DFT results

crystal, symmetry, case, theory, remark, result
cubic cobalt monosilicide, "P2₁3, No. 198", migration of the N interstitial, RPBE + harmonic transition-state theory on rescaled r²SCAN geometries and vibrations, not checked against measurements, base-10 logarithm of the diffusivity D (m²/s) at 100 °C -18.8; base-10 logarithm of the diffusivity D (m²/s) at 400 °C -13.4; base-10 logarithm of the diffusivity D (m²/s) at 800 °C -11.0; apparent activation energy of the diffusion coefficient at 400 °C 0.89 eV; base-10 logarithm of the Arrhenius prefactor for diffusion in m²/s at 400 °C -6.8
VSi2, P6222, "N migration by the interstitial mechanism, in the slowest direction, along [001]", RPBE + harmonic transition-state theory on rescaled r²SCAN geometries and vibrations, not checked against measurements, base-10 logarithm of the diffusivity D (m²/s) at 100 °C -18.1; base-10 logarithm of the diffusivity D (m²/s) at 400 °C -12.6; base-10 logarithm of the diffusivity D (m²/s) at 800 °C -10.1; apparent activation energy of the diffusion coefficient at 400 °C 0.91 eV; base-10 logarithm of the Arrhenius prefactor for diffusion in m²/s at 400 °C -5.8
MoP, P-6m2, "C migration by the interstitial mechanism, in the fastest direction, within the (001) plane", r²SCAN + harmonic transition-state theory, "not checked against measurements; most of the impurity would be trapped at vacancies, so a measured diffusivity would be lower", base-10 logarithm of the diffusivity D (m²/s) at 100 °C -21.1; base-10 logarithm of the diffusivity D (m²/s) at 400 °C -14.7; base-10 logarithm of the diffusivity D (m²/s) at 800 °C -11.7; apparent activation energy of the diffusion coefficient at 400 °C 1.07 eV; base-10 logarithm of the Arrhenius prefactor for diffusion in m²/s at 400 °C -6.7
tetragonal tungsten disilicide, "I4/mmm, No. 139", "migration of the He interstitial, slowest axis ∥ [001]", r²SCAN+rVV10 + harmonic transition-state theory on rescaled r²SCAN geometries and vibrations, "not checked against measurements; most of the impurity would be trapped at vacancies, so a measured diffusivity would be lower", base-10 logarithm of the diffusivity D (m²/s) at 100 °C -25.2; base-10 logarithm of the diffusivity D (m²/s) at 400 °C -16.3; base-10 logarithm of the diffusivity D (m²/s) at 800 °C -12.2; apparent activation energy of the diffusion coefficient at 400 °C 1.47 eV; base-10 logarithm of the Arrhenius prefactor for diffusion in m²/s at 400 °C -5.3
single N atom inserted into amorphous TiN, -, "mean across supercells, quantum tunneling not included", PBEsol + harmonic transition-state theory on rescaled r²SCAN geometries and vibrations, "not checked against measurements; a most stable site has a host atom moved to another place, and a lower one may have been missed; exchange with the host's own atoms wasn't searched, and may be easier; for H in metallic glasses such barriers are mostly above the measured ones; a learned potential made the glass; may be off by several orders of magnitude", decimal logarithm of diffusivity D in m²·s⁻¹ at T = 25 °C -61.6; decimal logarithm of diffusivity D in m²·s⁻¹ at T = 100 °C -50.5; decimal logarithm of diffusivity D in m²·s⁻¹ at T = 400 °C -30.8
hexagonal niobium disilicide, "P6₂22, No. 180", "migration of the O interstitial, slowest axis ∥ [001]", RPBE + harmonic transition-state theory on rescaled r²SCAN geometries and vibrations, not checked against measurements; reaching this path from the most stable site may cost more, base-10 logarithm of the diffusivity D (m²/s) at 100 °C -16.2; base-10 logarithm of the diffusivity D (m²/s) at 400 °C -11.9; base-10 logarithm of the diffusivity D (m²/s) at 800 °C -9.9; apparent activation energy of the diffusion coefficient at 400 °C 0.72 eV; base-10 logarithm of the Arrhenius prefactor for diffusion in m²/s at 400 °C -6.5